DFT results

compound  symmetry  theory  result
ZrSeCl  Pmmn  r²SCAN+rVV10  average partial charge on zirconium by Bader partitioning 1.89 e; average partial charge on selenium by Bader partitioning -1.19 e; average partial charge on chlorine by Bader partitioning -0.70 e
Rb2BeHfSe4  Fddd  r²SCAN+rVV10  average partial charge on rubidium by Bader partitioning 0.83 e; average partial charge on beryllium by Bader partitioning 1.61 e; average partial charge on hafnium by Bader partitioning 1.90 e; average partial charge on selenium by Bader partitioning -1.30 e
Sr2YPd4Sn3  P-4m2  r2SCAN meta-GGA  average partial charge on strontium by Bader partitioning 1.40 e; average partial charge on yttrium by Bader partitioning 1.58 e; average partial charge on palladium by Bader partitioning -1.04 e; average partial charge on tin by Bader partitioning -0.08 e
NaIrIn5  P4/mmm  r2SCAN meta-GGA  average partial charge on sodium by Bader partitioning 0.81 e; average partial charge on iridium by Bader partitioning -1.35 e; average partial charge on indium by Bader partitioning 0.11 e
Ni3Ge2  Pnma  r2SCAN meta-GGA  average partial charge on nickel by Bader partitioning -0.12 e; average partial charge on germanium by Bader partitioning 0.19 e
MgV2Pd8  C2/m  r2SCAN meta-GGA  average partial charge on magnesium by Bader partitioning 1.61 e; average partial charge on vanadium by Bader partitioning 1.21 e; average partial charge on palladium by Bader partitioning -0.50 e
Ba8Pd5Pt  I-4  r2SCAN meta-GGA  average partial charge on barium by Bader partitioning 1.12 e; average partial charge on palladium by Bader partitioning -1.46 e; average partial charge on platinum by Bader partitioning -1.65 e
Y3Ni2  R-3  r2SCAN meta-GGA  average partial charge on yttrium by Bader partitioning 1.28 e; average partial charge on nickel by Bader partitioning -1.87 e
CsEr3Se5  Pnma  r²SCAN+rVV10  average partial charge on cesium by Bader partitioning 0.81 e; average partial charge on erbium by Bader partitioning 1.89 e; average partial charge on selenium by Bader partitioning -1.30 e
AgAu3Zn8  Fmmm  r2SCAN meta-GGA  average partial charge on silver by Bader partitioning -0.39 e; average partial charge on gold by Bader partitioning -0.84 e; average partial charge on zinc by Bader partitioning 0.36 e
NaAlOS  Pmc21  r2SCAN meta-GGA  average partial charge on sodium by Bader partitioning 0.87 e; average partial charge on aluminum by Bader partitioning 2.48 e; average partial charge on oxygen by Bader partitioning -1.72 e; average partial charge on sulfur by Bader partitioning -1.62 e
VAgGa  P21/m  r2SCAN meta-GGA  average partial charge on vanadium by Bader partitioning 0.66 e; average partial charge on silver by Bader partitioning -0.26 e; average partial charge on gallium by Bader partitioning -0.39 e
CaLaPd2In4  Amm2  r2SCAN meta-GGA  average partial charge on calcium by Bader partitioning 1.38 e; average partial charge on lanthanum by Bader partitioning 1.43 e; average partial charge on palladium by Bader partitioning -1.13 e; average partial charge on indium by Bader partitioning -0.14 e
Ba6SbAs2I3  C2/m  r²SCAN+rVV10  average partial charge on barium by Bader partitioning 1.35 e; average partial charge on antimony by Bader partitioning -1.84 e; average partial charge on arsenic by Bader partitioning -1.88 e; average partial charge on iodine by Bader partitioning -0.83 e
cesium bromate (CsBrO3)  R3m  r2SCAN meta-GGA  average partial charge on cesium by Bader partitioning 0.90 e; average partial charge on bromine by Bader partitioning 2.09 e; average partial charge on oxygen by Bader partitioning -1.00 e
RbK2In3I6  C2/m  r²SCAN+rVV10  average partial charge on rubidium by Bader partitioning 0.81 e; average partial charge on potassium by Bader partitioning 0.82 e; average partial charge on indium by Bader partitioning 0.64 e; average partial charge on iodine by Bader partitioning -0.73 e
Y4Pt3Si  Pmm2  r2SCAN meta-GGA  average partial charge on yttrium by Bader partitioning 1.72 e; average partial charge on platinum by Bader partitioning -1.85 e; average partial charge on silicon by Bader partitioning -1.35 e
PZT 80/20 (Pb5Zr4TiO15)  Cm  r2SCAN meta-GGA  average partial charge on lead by Bader partitioning 1.38 e; average partial charge on zirconium by Bader partitioning 2.66 e; average partial charge on titanium by Bader partitioning 2.29 e; average partial charge on oxygen by Bader partitioning -1.32 e
Mo2NiPt  Pmmn  r2SCAN meta-GGA  average partial charge on molybdenum by Bader partitioning 0.66 e; average partial charge on nickel by Bader partitioning -0.21 e; average partial charge on platinum by Bader partitioning -1.11 e
BaNiGa3  Cmcm  r2SCAN meta-GGA  average partial charge on barium by Bader partitioning 1.20 e; average partial charge on nickel by Bader partitioning -0.61 e; average partial charge on gallium by Bader partitioning -0.19 e
Rb2SnTe5  I4/mcm  r²SCAN+rVV10  average partial charge on rubidium by Bader partitioning 0.78 e; average partial charge on tin by Bader partitioning 0.79 e; average partial charge on tellurium by Bader partitioning -0.47 e
V6WCo  Pm-3  r2SCAN meta-GGA  average partial charge on vanadium by Bader partitioning 0.54 e; average partial charge on tungsten by Bader partitioning -1.75 e; average partial charge on cobalt by Bader partitioning -1.49 e
Ti2Pd2In  P42/mnm  r2SCAN meta-GGA  average partial charge on titanium by Bader partitioning 1.45 e; average partial charge on palladium by Bader partitioning -1.39 e; average partial charge on indium by Bader partitioning -0.12 e
Ca2PdSb2  C2/m  r²SCAN+rVV10  average partial charge on calcium by Bader partitioning 1.39 e; average partial charge on palladium by Bader partitioning -0.84 e; average partial charge on antimony by Bader partitioning -0.97 e
Ba2CoF6  Cmce  r²SCAN+U  average partial charge on barium by Bader partitioning 1.72 e; average partial charge on cobalt by Bader partitioning 1.52 e; average partial charge on fluorine by Bader partitioning -0.83 e
SrSnN2  I-42d  r2SCAN meta-GGA  average partial charge on strontium by Bader partitioning 1.51 e; average partial charge on tin by Bader partitioning 1.91 e; average partial charge on nitrogen by Bader partitioning -1.71 e
PbFeP2O7  P21/c  r²SCAN+U  average partial charge on lead by Bader partitioning 1.57 e; average partial charge on iron by Bader partitioning 1.53 e; average partial charge on phosphorus by Bader partitioning 3.87 e; average partial charge on oxygen by Bader partitioning -1.55 e
AuGe  Fddd  r2SCAN meta-GGA  average partial charge on gold by Bader partitioning -0.51 e; average partial charge on germanium by Bader partitioning 0.51 e
C10H10Cl4N4Zn  C2/c  r²SCAN+rVV10  average partial charge on zinc by Bader partitioning 1.21 e; average partial charge on carbon by Bader partitioning 0.34 e; average partial charge on nitrogen by Bader partitioning -1.31 e; average partial charge on hydrogen by Bader partitioning 0.24 e; average partial charge on chlorine by Bader partitioning -0.46 e
LuHS  P-6m2  r2SCAN meta-GGA  average partial charge on lutetium by Bader partitioning 1.92 e; average partial charge on hydrogen by Bader partitioning -0.61 e; average partial charge on sulfur by Bader partitioning -1.31 e
BaAl2Te4  I4/m  r²SCAN+rVV10  average partial charge on barium by Bader partitioning 1.53 e; average partial charge on aluminum by Bader partitioning 2.00 e; average partial charge on tellurium by Bader partitioning -1.38 e
RaHgF4  C2/c  r2SCAN meta-GGA  average partial charge on radium by Bader partitioning 1.77 e; average partial charge on mercury by Bader partitioning 1.31 e; average partial charge on fluorine by Bader partitioning -0.77 e